At the r2SCAN+D3(BJ) level, SnTiO₄ (I4₁md) shows an E_mix (ref. SnO₂ and TiO₂, both P42/mnm) of 42.68 meV/atom.